DFT results

[RPBE on r2SCAN geometries] TiC (space group #225), dissolved Y, chemical-potential range limited by precipitation of the pure elements or by vacancies forming spontaneously, without other compounds as competing phases (remark: the same calculation in r2SCAN missed its lab check; this route is in doubt): equilibrium E_a for Ti-vacancy-assisted diffusion from the ground-state site, Ti-rich = 8.32 eV, equilibrium E_a for Ti-vacancy-assisted diffusion from the ground-state site, C-rich = 7.82 eV
[r²SCAN] Ti2N (space group #136), dissolved Re, chemical-potential range limited by precipitation of the pure elements or by vacancies forming spontaneously, without other compounds as competing phases (remark: this method missed its lab check): equilibrium E_a for Ti-vacancy-assisted diffusion from the ground-state site, Ti-rich = 7.13 eV, equilibrium E_a for Ti-vacancy-assisted diffusion from the ground-state site, N-rich = 4.93 eV